Simulation summary

1. [AsO3(C6H5O2)]²⁻ anion in water, tetrahedral, singlet, ligand bound by 1 phenolic O, protonated at phenolic O; ligand, in any protonation state: catecholate: ωB97M-V/SMD//B3LYP-D4 with no outer waters Wiberg bond order from As to the ligand's phenolic O 0.55, lowest Wiberg bond order from As to oxo 0.95, highest Wiberg bond order from As to oxo 1.06